DFT results

galena (lead sulphide), (001) face, 11.9 Å film | revTPSS (remark: doubtful: it includes the strain energy of another functional's geometry) | surface energy σ 0.19 J m-2
Ga6PN5 (space group P31m) | DFT (PBEsol) | E_form -0.45 eV atom⁻¹
GaAl4As4Sb(11-20) surface (space group R3m), 4.1 Å film | optB88-vdW (remark: doubtful: it includes the strain energy of another functional's geometry) | surface energy σ 0.64 J m-2
Mg2Mn3O8 (space group C2/m) | DFT (PBEsol) | E_form -2.13 eV atom⁻¹
Pt2Pd4Si3 (space group Amm2) | SevenNet-l3i5 (machine-learned potential) | modulus of rigidity (Hill average) 36.23 GPa | Hill Young's modulus E_H 102.3 GPa | Hill-averaged Poisson ratio 0.412
InAl2N3 (space group Cm), neutral In monovacancy (site 1 of 2), 36-atom cell | HSE06 hybrid DFT | calculated largest E_g near the Fermi energy 0.729 eV | calculated gap between the highest occupied and lowest unoccupied levels 0.383 eV | total spin magnetic moment of the cell 3 μ_B | maximum local spin moment 0.519 μ_B
Nb3S2O2 (space group Pm), P substituting for S (site 3 of 4), 25% P | DFT-LDA | electronic density of states near the Fermi level (within about 0.4 eV) 0.422 states/eV per atom
diamond (carbon), (110) face, 15.1 Å film, hydrogen-capped | PET-OMat-S (machine-learned potential) | surface formation energy with respect to the bulk and H2 molecules -0.989 J m-2
CuTiSn(10-10) surface (space group P6_3mc), 11.5 Å film | DFT (PBE) | surface energy σ 1.31 J m-2
GaAlO3(010) surface (space group Cc), 11.2 Å film | r2SCAN+rVV10 | electron affinity 3.76 eV
ordered CdS0.75Se0.25 (space group Pmm2), neutral Cd monovacancy (next to 4 S), 32-atom cell | DFT-LDA (remark: doubtful: the moment doesn't fit the electron count, so bands are partly filled on this k-mesh) | total spin magnetic moment of the cell 0.866 μ_B | maximum local spin moment 0.171 μ_B
FePtSi4 (space group R-3m), (11-20) surface, 7.6 Å film | DFT (PBE) (remark: doubtful) | electronic density of states near the Fermi level (within about 0.2 eV) 0.516 states/eV per atom
indium monoantimonide (InSb) (space group Pmmn), (010) face, 8.8 Å film | DFT (PBEsol) | calculated band gap 0.00 eV [experimental value: bulk InSb (ZnS type, F-43m): band gap 0.17 eV (298 K)]
GeSb2Se4, As substituting for Se (next to 3 Sb) in a sheet, under +2.4% of biaxial strain in its plane, 6.25% As | PBE+D2 (remark: doubtful: the moment doesn't fit the electron count, so bands are partly filled on this k-mesh) | calculated gap between the highest occupied and lowest unoccupied levels 0.000 eV
HfNbZr4Ti2Si8 (space group Pm) | DFT (PBE) | volume per atom 16.7 Å³/atom
Hf2ZrTiSe8 (space group P-3m1), Bi substituting for Se (site 3 of 4), 3.12% Bi | DFT-LDA | electronic density of states near the Fermi level (within about 0.4 eV) 0.274 states/eV per atom
H4PF (space group P6_3mc), S substituting for F, 1 in 6 | DFT-LDA | total spin magnetic moment of the cell 1 μ_B | maximum local spin moment 0.852 μ_B
Mn2SeSO8 (space group Amm2) | rSCAN | calculated band gap 1.63 eV
barium titanium oxide (BaTiO3) (space group Pm), neutral Ba self-interstitial, 30-atom cell | DFT (PBE) | max. displacement of host atoms 1.224 Å
CoFe (space group Cmmm), (010) surface, 4.0 Å film | DFT (PBE) | electronic density of states near the Fermi level (within about 0.2 eV) 0.850 states/eV per atom | spin polarization near the Fermi level -58.03 % | maximum local spin moment 2.840 μ_B
ordered W0.25Mo0.75N (space group P-3m1), vanadium substituting for W, 1 in 4 | r2SCAN meta-GGA | electronic density of states near the Fermi level (within about 0.4 eV) 0.401 states/eV per atom
WSSe (space group R3m), atomically thin sheet, 3 layers | DFT-LDA (remark: doubtful) | electron affinity 3.62 eV
zinc telluride (ZnTe) (space group F-43m), (110) face, 4.2 Å film | DFT-LDA | electron affinity 3.19 eV [experimental value: ZnTe (zincblende, F-43m): electron affinity 3.53 eV]
rock-salt tin(II) selenide(110) surface (space group Fm-3m), 14.7 Å film | PET-OMat-S (machine-learned potential) | surface energy σ 0.30 J m-2
delta-AuSn (space group P6_3/mmc) | DFT (PBE) | unit-cell edge length a 4.414 Å | c 5.660 Å | theoretical density 10.98 g/cm3 | average nearest-neighbor distance 2.872 Å | shortest interatomic distance 2.830 Å [experimental value: a = 4.322, c = 5.523 Å (NiAs type, 298 K), density 11.6 g/cm³ (NiAs type)]
AlGa2N3 (space group Fmm2), atomically thin sheet, 2 layers | DFT-LDA | electron affinity 3.47 eV
Sc3In2N5 (space group C2/m) | DFT (PBE) | unit-cell edge length a 10.28 Å | lattice parameter b 4.591 Å | c 7.244 Å
wurtzite indium mononitride(10-10) surface, 15.5 Å film | PBE+D3 | IP 5.15 eV
2H-stannic sulfide (space group P-3m1), atomically thin sheet, 2 layers | r2SCAN+D3(BJ) | electron affinity 5.15 eV [experimental value: SnS2 (P-3m1): electron affinity 4.2 eV]
BaAl4 (space group I4/mmm), (100) surface, 13.7 Å film | DFT (PBEsol) | workfunction 3.49 eV
In2GaAlAs4(010) surface (space group Cm), 6.2 Å film | r2SCAN meta-GGA | IP 5.26 eV
Pt4S4TeSe3, atomically thin sheet | DFT (PBEsol) | unit-cell edge length a 7.290 Å | vertical distance between the top and bottom atoms 2.773 Å